Computed values

| compound | symmetry | case | method | remark | result | measured |
|---|---|---|---|---|---|---|
| K2PdC2 | P-3m1 | neutral C interstitial, 30-atom cell | HSE06@PBE | - | calculated gap between filled and empty levels 0.779 eV | - |
| FeB-type HfSi | - | - | PBE | - | formation energy -0.82 eV per atom | formation enthalpy -34 kcal/mol (298 K, listed as formation energy) |
| Sr2TiNbO6 | P4/mmm | Pb substituting for Ti, 1 in 4 | r²SCAN | doubtful: the cell's symmetry or starting geometry may have kept it from a lower structure | mean distance from the doped site to its 6 nearest neighbours 2.275 Å | - |
| orthorhombic antiperovskite Ca3NAs(001) slab | - | d_slab = 13.3 Å | PBEsol+D3 | doubtful: it includes the strain energy of another functional's geometry | surface energy 1.21 J/m² | - |
| B1 InN(001) slab | - | d_slab = 4.7 Å | PBEsol | doubtful | work function 4.33 eV | - |
| Zr2TaC3 (zirconium tantalum carbide) | P-3m1, trigonal | (10-10) facet, d_slab = 8.4 Å | LDA | doubtful: it includes the strain energy of another functional's geometry | surface energy 3.71 J/m² | - |
| Sn2S3Se | C2/m, monoclinic | sheet, 2-layer stack | HSE06@PBE | - | calculated smallest direct gap 1.901 eV | - |
| Cd3HgS2Se2 | P3m1, trigonal | point defect Cu(Cd) (next to 4 Se), 1 out of 12 | PBEsol | doubtful: the moment doesn't fit the electron count, so bands are partly filled on this k-mesh | net spin moment of the cell 0.554 μB; largest spin moment on one atom 0.148 μB | - |
| Co3Fe intermetallic | Pm-3m, cubic | (111) facet, d_slab = 6.0 Å | LDA | - | calculated band gap 0.00 eV | - |
| Si2SbAs3O14 | P3 | - | SCAN | doubtful: it includes the strain energy of another functional's geometry | energy of mixing from SiSb2O7 and SiAs2O7 in the P63/m structure 9.618 meV/atom | - |
| Mo2W2Se5Te3 | P3m1, trigonal | - | rev-vdW-DF2 | - | lattice constant a 3.388 Å; lattice constant c 26.89 Å | - |
| In6SbAs2P3 | P31m, trigonal | - | PBE | - | longitudinal speed of sound in a polycrystal 4.095 km/s; transverse speed of sound in a polycrystal 2.248 km/s; elastic Debye temperature 242.8 K | - |
| diamond cubic Si(111) slab | Fd-3m, cubic | 6.3 Å thick hydrogen-passivated film | rSCAN | - | electron affinity 3.48 eV | - |
| alpha-SnO | - | sheet, 1-layer-thick film | PBE+D3 | - | electron affinity 2.37 eV | SnO (P4/nmm): electron affinity 3.8 eV (printed film about 4 nm thick, UPS) |
| L10 PtFe | P4/mmm | (110) surface, 9.5 Å film | PBEsol | - | magnetic moment 1.67 μB per atom | - |
| AgNaH2F4(010) slab | C2/m, monoclinic | d_slab = 3.5 Å | HSEsol | - | ionization energy 7.48 eV | - |